Calculated properties

silver zinc gallium telluride (AgZnGaTe3) [Cm, no. 8] by r2SCAN meta-GGA → density ρ 5.77 g/cm³, decomposition energy (negative if stable) 16 meV per atom, cohesion energy 2.73 eV atom⁻¹
Ag2HgGeS4 [Pna21, no. 33] by r2SCAN meta-GGA → ΔEf -0.3 eV atom⁻¹
cesium erbium selenide (CsErSe2) [R-3m, no. 166] by PBEsol, with HSE06's band energies → hole momentum relaxation time 8 fs, μh (best axis, full matrix elements) 25 cm²/Vs, absolute value of the Seebeck coefficient S at p = 10¹⁸ cm⁻³ (p-type, same model) 510 μV/K, m*_DOS,h (HSE06 bands) 1.42 m_0, hole weighted mobility μw (mobility × DOS mass^(3/2)) 31 cm²/Vs, in-plane hole mobility (ab plane of a tetragonal, trigonal or hexagonal crystal) 25 cm²/Vs
magnesium ruthenium oxide (Mg2Ru3O8) [C2/m, no. 12] by r²SCAN+U → atomic volume 11 A^3/atom